| Formula | Theory | Remark | Segregation energy from its most stable site in bulk Ir (negative if bound) [eV] |
|---|---|---|---|
| Ti diffusion along the Σ11 (113)[1-10] symmetric tilt grain boundary in fcc Ir | RPBE | the same calculation in r2SCAN missed its lab check | 0.00 |